DFT-LDA run on Sc5Te2 [Cmcm] finished: D(E) averaged from about 0.4 eV below to about 0.4 eV above EF = 1.071 states/eV per atom
DFT (PBEsol) run on Sr2Zn4InAl3 [C222], Li substituting for Zn (site 2 of 3), 1 in 12 finished: D(E) averaged from about 0.4 eV below to about 0.4 eV above EF = 0.401 states/eV per atom
r2SCAN meta-GGA run on Cu2RhCo3Mo2 [#21] finished: D(E) averaged from about 0.4 eV below to about 0.4 eV above EF = 0.667 states/eV per atom, VRH shear modulus G = 103.4 GPa, modulus of elasticity (Hill average) = 273.8 GPa, energy of mixing ΔE_mix (reference states: MoRh2Cu and MoCo2Cu, both in space group I4/mmm) = 21.32 meV/atom, Poisson's ratio (Hill) = 0.324, aggregate compressional wave velocity VP = 6.229 km s⁻¹
vdW-DF2 run on CaBe2Ge2-type Co2ThP2 finished: D(E) averaged from about 0.4 eV below to about 0.4 eV above EF = 0.499 states/eV per atom, electron spin polarization in an energy window around EF = 4.27 %, maximum site-projected spin moment = 0.737 μ_B
DFT (PBEsol) run on AuBa2Sb [#123] finished: D(E) averaged from about 0.4 eV below to about 0.4 eV above EF = 0.394 states/eV per atom
DFT (PBEsol) run on MgGa2 [I4/mmm] finished: D(E) averaged from about 0.4 eV below to about 0.4 eV above EF = 0.396 states/eV per atom
r2SCAN meta-GGA run on ZrCo6Si4 [#187] finished: D(E) averaged from about 0.4 eV below to about 0.4 eV above EF = 0.594 states/eV per atom
HSE06 hybrid DFT run on Al5Cu2Ag3 [#8], Al-site Zn (Zn(Al)) (next to 1 Ag, 6 Al and 5 Cu), 1 out of 15 finished: D(E) averaged from about 0.4 eV below to about 0.4 eV above EF = 0.205 states/eV per atom
HSE06 hybrid DFT run on Ga4NP2Sb [#156], neutral Sb antisite on the N site (Sb(N)), 32 atoms per supercell finished: D(E) averaged from about 0.4 eV below to about 0.4 eV above EF = 0.110 states/eV per atom
r2SCAN+SOC run on Hf2ZrC3 [C2/m] finished: D(E) averaged from about 0.4 eV below to about 0.4 eV above EF = 0.127 states/eV per atom
WC run on MoN [#194], Mo-site Zn (Zn(Mo)) (site 1 of 2), 25% Zn substitution finished: D(E) averaged from about 0.4 eV below to about 0.4 eV above EF = 0.268 states/eV per atom
HISS run on Ga3CoY4 [#25], neutral Ga-site vacancy (V(Ga)) (site 1 of 3), 32 atoms per supercell finished: D(E) averaged from about 0.4 eV below to about 0.4 eV above EF = 0.616 states/eV per atom